DFT results

With PBE, we obtain for SnSi2 [Fm-3m, cubic] an average DOS within approximately ±0.2 eV of the Fermi level of 0.608 states/eV per atom, an average electron speed at the Fermi level of 10.64 10⁵ m/s and a relative total energy (Imm2 phase taken as zero) of 620.0 meV per atom. With r2SCAN, we obtain for L12 ScAl3 [Pm-3m, cubic] (at 4 GPa) an average DOS within approximately ±0.2 eV of the Fermi level of 0.285 states/eV per atom and an average electron speed at the Fermi level of 8.164 10⁵ m/s. Calculations on a freestanding sheet of NbWS2Se2 with LDA yield an average DOS within approximately ±0.2 eV of the Fermi level of 0.536 states/eV per atom. Calculations on Co3PtGeSi3 [R3, rhombohedral] with SCAN yield an average DOS within approximately ±0.2 eV of the Fermi level of 0.446 states/eV per atom. Calculations on SnCdS2 [P4/mmm] (+3% uniaxial strain along [100], other dimensions held) with MS2 yield an average DOS within approximately ±0.2 eV of the Fermi level of 0.167 states/eV per atom and an average electron speed at the Fermi level of 6.580 10⁵ m/s. Calculations on TaNb2N3 [P-6m2, hexagonal] with r2SCAN (remark: doubtful) yield an average DOS within approximately ±0.2 eV of the Fermi level of 0.059 states/eV per atom. With RPBE, we obtain for VFePt3Ni3 [P-4m2, tetragonal] an average DOS within approximately ±0.2 eV of the Fermi level of 0.826 states/eV per atom, a spin polarization P close to the Fermi level of -9.39 % and a max. atomic spin moment ms of 3.220 μB. With PBEsol, we obtain for Al3Te2S [P-3m1] (remark: doubtful) an average DOS within approximately ±0.2 eV of the Fermi level of 0.447 states/eV per atom. With r²SCAN+rVV10, we obtain for BVCSi [R3m, rhombohedral] an average DOS within approximately ±0.2 eV of the Fermi level of 0.379 states/eV per atom and an average electron speed at the Fermi level of 3.874 10⁵ m/s. With PBEsol, we obtain for ReC2 [P63/mmc, hexagonal] an average DOS within approximately ±0.2 eV of the Fermi level of 0.393 states/eV per atom. Calculations on Ru2CoNi [P3m1, trigonal] with BLYP yield an average DOS within approximately ±0.2 eV of the Fermi level of 1.200 states/eV per atom, an average electron speed at the Fermi level of 3.148 10⁵ m/s, a spin polarization P close to the Fermi level of -19.11 % and a max. atomic spin moment ms of 1.399 μB. Calculations on NiSi2 [Fm-3m, cubic] with PBEsol yield an average DOS within approximately ±0.2 eV of the Fermi level of 0.305 states/eV per atom and an average electron speed at the Fermi level of 6.802 10⁵ m/s. Calculations on In3NPAs [P3m1, trigonal] with PBE yield an average DOS within approximately ±0.2 eV of the Fermi level of 0.128 states/eV per atom. When unstrained BiFeO3 (perovskite, R3c) is measured, the ordered moment is 3.7 μB (for Fe, neutron diffraction). Calculations on BiFeO3 [R3c, rhombohedral] (biaxially strained by -1.5% in the (0001) plane, cell otherwise fixed) with PBEsol (remark: not the ground state) yield an average DOS within approximately ±0.2 eV of the Fermi level of 0.598 states/eV per atom, a spin polarization P close to the Fermi level of -61.19 %, a max. atomic spin moment ms of 2.450 μB, an E(ε) − E(0) of 5.628 meV per atom and a mean in-plane stress σ∥ (positive = tensile) of -5.346 GPa. Calculations on La2Au4AgAl [R-3m, rhombohedral] (using the La2Au4AgPb cell parameters) with PBE yield an average DOS within approximately ±0.2 eV of the Fermi level of 0.571 states/eV per atom. With PBEsol, we obtain for ordered W0.5Mo0.5N [P3m1, trigonal] (ε = +3.6% along [11-20], all other strain components zero) an average DOS within approximately ±0.2 eV of the Fermi level of 0.361 states/eV per atom and an applied uniaxial stress (σ > 0 for tension) of 21.08 GPa. Calculations on Ni4Hg3Sn3 [P2/m, monoclinic] (+1.5% (001) biaxial strain) with LDA yield an average DOS within approximately ±0.2 eV of the Fermi level of 0.438 states/eV per atom, an E(ε) − E(0) of 3.738 meV per atom and a mean in-plane stress σ∥ (positive = tensile) of 2.328 GPa. With PW91, we obtain for MoP2 [C2/m, monoclinic] (+3% (001) biaxial strain) an average DOS within approximately ±0.2 eV of the Fermi level of 0.330 states/eV per atom. Calculations on RuNi2Si6 [P-3m1, trigonal] with PBEsol yield an average DOS within approximately ±0.2 eV of the Fermi level of 0.258 states/eV per atom. Calculations on AgGaSeTe [R3m, rhombohedral] with LDA yield an average DOS within approximately ±0.2 eV of the Fermi level of 0.679 states/eV per atom and an average electron speed at the Fermi level of 4.642 10⁵ m/s. Calculations on a freestanding sheet of VS2 with r2SCAN (remark: doubtful) yield an average DOS within approximately ±0.2 eV of the Fermi level of 0.329 states/eV per atom and a max. atomic spin moment ms of 0.791 μB. Calculations on Pt2Si [I4/mmm, tetragonal] (+2.4% (110) biaxial strain) with r2SCAN yield an average DOS within approximately ±0.2 eV of the Fermi level of 0.239 states/eV per atom, an average electron speed at the Fermi level of 11.18 10⁵ m/s, an E(ε) − E(0) of 24.23 meV per atom and a mean in-plane stress σ∥ (positive = tensile) of 10.02 GPa. With PBE+D3(BJ), we obtain for AuBiNF [P3m1, trigonal] an average DOS within approximately ±0.2 eV of the Fermi level of 0.430 states/eV per atom and an average electron speed at the Fermi level of 5.767 10⁵ m/s. With PBEsol, we obtain for VSiC2 [P3m1, trigonal] an average DOS within approximately ±0.2 eV of the Fermi level of 0.238 states/eV per atom.